Computed values

trigonal Pd-In-Sn compound Pd2In2Sn (No. 164) was studied in PBEsol, where its mean atomic volume equals 19.9 Å3/atom.
cubic LiPdP (lithium palladium phosphide) (No. 216) was studied in rMS-RPBEl, where its mean atomic volume equals 14.9 Å3/atom.
tetragonal LiCuInAlTe4 (No. 82) (+1% uniaxial strain along [110]) was studied in HSE06, where its theoretical bandgap energy equals 2.08 eV.
Within SevenNet-0 (machine-learned potential), PdNiInSn (F-43m) is found to have an E_form of -0.26 eV per atom.
MgRh6Si4 (P-6m2) was studied in PBEsol, where its K_0 equals 216 GPa.
Within PET-OMat-S (machine-learned potential), tetragonal GeSi5 (No. 119) is found to have a direction-averaged lattice contribution to the thermal conductivity at 300 K of 60.18 W m-1 K-1, a basal-plane (⊥ c) lattice thermal conductivity at T = 300 K of 67.83 W m-1 K-1 and a κ_l,avg (300 K, no isotope scattering) of 66.61 W m-1 K-1.
cubic In-Ga compound In3Ga (No. 221) was studied in r2SCAN+D3(BJ)-ATM, where its direction-averaged Drude plasma frequency equals 10.41 eV and its direction-averaged ρλ equals 7.262 10⁻¹⁶ Ω m².
MgZr2C (R3m) (on the lattice of MgTi2C) was studied in r²SCAN, where its ρ_0λ within the basal plane equals 14.94 10⁻¹⁶ Ω m² and its ρ × λ parallel to the c axis equals 17.74 10⁻¹⁶ Ω m².
triclinic ScPOTeSe2 (No. 1) was studied in r²SCAN (remark: doubtful), where its total (electronic + ionic) dielectric constant equals 12.3.
trigonal HgZn5Se6 (mercury zinc selenide) (No. 156) (on the lattice of HgZn5S6) was studied in HSE06, where its theoretical smallest valence-to-conduction band gap at the same k-point equals 1.717 eV.
Within SevenNet-0 (machine-learned potential), CdZrPbO5 (P-1) is found to have an E_form of -1.80 eV per atom.
tetragonal Mg-Cu-Ga compound Mg4CuGa (No. 97) was studied in LDA, where its K_0 equals 63 GPa.
tetragonal GaMoO4F (No. 129) was studied in PBEsol, where its theoretical bandgap energy equals 2.98 eV.
monoclinic BaPbCdO2Cl2 (No. 8) was studied in PBEsol, where its theoretical smallest valence-to-conduction band gap at the same k-point equals 2.759 eV.
monoclinic CaPN (No. 11) was studied in SCAN+rVV10, where its theoretical bandgap energy equals 0.00 eV.
N2H8AtCl (F-43m) (at 3 GPa) was studied in r2SCAN+D3(BJ), where its mean atomic volume equals 10.6 Å3/atom.